Computed values

Calculations on marcasite iron ditelluride (Pnnm) with GGA-PBE yield an electronic DOS in a window of about ±0.4 eV centered on the Fermi energy of 0.321 states/eV per atom.
With GGA-PBEsol, we obtain for a neutral O vacancy (VO) (next to 3 Mg and 1 Zn) in MgZnO₂ (P3m1) (32 atoms per supercell) a mean radial displacement of the defect's first coordination shell (positive outward) of -0.078 Å and a maximum host-atom displacement of 0.302 Å.
Calculations on the (10-10) surface of RhB (P63/mmc) (8.7 Å film) with GGA-PBE yield an electronic DOS in a window of about ±0.2 eV centered on the Fermi energy of 0.227 states/eV per atom.
Calculations on Ta2NbVO10 (Pm) with LDA+U yield a mean atomic volume of 11.5 A^3/atom.
Calculations on Hf₂Sn₂Se₃S₅ (Cm) with B3LYP (remark: doubtful: it includes the strain energy of another functional's geometry) yield a ΔH_mix relative to Sn₄Se₃S₅ (Cm) and Hf₄Se₃S₅ (Cm) of 32.00 meV/atom.
With GGA-PBEsol, we obtain for a 2D sheet of scandium(III) telluride a calculated largest E_g near the Fermi energy of 0.381 eV and a calculated gap between the highest occupied and lowest unoccupied levels of 0.381 eV.
Calculations on a 2D sheet of WMo₂S₆ (Cm) (1L) with optB88-vdW yield a CBM depth below vacuum of 4.42 eV.
Calculations on Zn-site Sb (SbZn) in MgCd₂ZnS₄ (P3m1) (1 in every 4 substituted) with GGA-PBEsol (remark: doubtful: the moment doesn't fit the electron count, so bands are partly filled on this k-mesh) yield a calculated largest E_g near the Fermi energy of 0.893 eV and a calculated gap between the highest occupied and lowest unoccupied levels of 0.000 eV.
Calculations on Y₃Ag₂ (P4/mbm) with MACE-MPA-0 (machine-learned potential) yield a min. optical phonon freq. at Γ (imag. as negative) of 31.41 cm-1.
With revPBE, we obtain for the (11-20) surface of O3-NaCoO2 (R-3m) (8.8 Å film) a calculated band-gap energy of 0.00 eV.
With HSE06@PBE, we obtain for TaNbO₅ (Pmc2₁) a calculated largest E_g near the Fermi energy of 4.611 eV and a calculated gap between the highest occupied and lowest unoccupied levels of 4.611 eV.
With r2SCAN+D3(BJ), we obtain for cristobalite-like GeSe2 (I-42d) a calculated band-gap energy of 1.72 eV. In the lab, GeSe2 (amorphous) shows an optical gap of 2.2 eV (optical absorption).
Calculations on N-site C (CN) (next to 3 Mo and 3 Ta) in TaMo₃N₄ (P6̄m2) (25% C-doped) with GGA-PBEsol yield an electronic DOS in a window of about ±0.4 eV centered on the Fermi energy of 0.348 states/eV per atom.
With MS2, we obtain for a neutral O interstitial in K2MoO4 (Fd-3m) (28-atom cell, from the pure elements) (remark: doubtful: it includes the strain energy of another functional's geometry) a formation energy of 0.80 eV.
With r²SCAN, we obtain for the (001) surface of Nb2MoSi6 (C222) (19.6 Å film) a workfunction of 3.88 eV.
With vdW-DF-C09, we obtain for hexagonal diamond tin(0001) surface (P6₃/mmc) (H-passivated thin film, t = 3.8 Å) a CBM depth below vacuum of 4.30 eV.
With GGA-PBEsol, we obtain for Zr2GeSi3 (C2) a mean atomic volume of 16.5 A^3/atom.
With GGA-PBEsol, we obtain for the (010) surface of Pt2GeSi (P21/m) (5.5 Å film) a surface energy of 1.52 J m⁻².
With AM05, we obtain for PdNi₇Ge₄Si₄ (Pm) an electronic DOS in a window of about ±0.4 eV centered on the Fermi energy of 0.315 states/eV per atom.
With GGA-PBEsol, we obtain for the (100) surface of Fe3Co (Pmma) (7.9 Å film) a total magnetic moment per atom of 2.37 Bohr magnetons per atom.
Calculations on C substituting for N (site 1 of 2) in β-Si3N4 (P63/m) (1 in 24) with r2SCAN+rVV10 (remark: doubtful: it includes the strain energy of another functional's geometry) yield an energy of substitution of 3.70 eV.
With DFT-LDA, we obtain for a 2D sheet of Sc₂Ge₂S₅ (P3̄m1) (2-layer slab) a hole effective mass m_h* harmonically averaged over directions of 0.448 mₑ.
Calculations on Ge₂SiC₃(010) surface (Cm) (9.6 Å thin film) with GGA-PBE yield a calculated band-gap energy of 0.17 eV.
With rev-vdW-DF2, we obtain for 2H-MoTe2 (P63/mmc) an a-axis lattice constant of 3.534 Å and a length of lattice vector c of 14.04 Å. Measurements on it find a = 3.52, c = 13.97 Å (hexagonal).